Calculations on thallium palladium telluride (TlPd2Te3) in #166 with r²SCAN+rVV10 yield a calculated bandgap energy of 0.00 eV.
With r²SCAN+rVV10, we obtain for CaMg2As2 in P-3m1 a calculated bandgap energy of 1.62 eV.
Calculations on Ba2SbH in P4/nmm with r²SCAN+rVV10 yield a calculated bandgap energy of 0.94 eV.
With r2SCAN, we obtain for lutetium rhodium germanide (Lu2Rh3Ge5) in #15 (no spin) a calculated bandgap energy of 0.00 eV.
Calculations on LaCoSi3O9 in P-6c2 with r2SCAN yield a calculated bandgap energy of 2.37 eV.
With HSE06+D3, we obtain for Tl3OBr in P63/mmc a calculated bandgap energy of 1.78 eV.
Calculations on intermetallic Zr3Cu5Al3 in #156 with r2SCAN yield a calculated bandgap energy of 0.00 eV.
Calculations on full-Heusler SnTiPd2 with r²SCAN+rVV10 yield a calculated bandgap energy of 0.00 eV.